Crystal	Symmetry	System	Method	Remark	Relaxed work of separation (both faces together, in the 1×1 cell) [J/m²]	Rigid work of separation (both faces together, unrelaxed) [J/m²]	Peak traction (in rigid separation, estimated at r2SCAN's peak opening) [GPa]
titanium monosilicide	Pnma	cleavage fracture on (010) planes, FeB-type structure, b < c < a setting, cleaved across a 1.82 Å interplanar gap, both faces terminated by Ti and Si	RPBE on rescaled r2SCAN geometries	not checked against measurements	3.47	3.85	29.8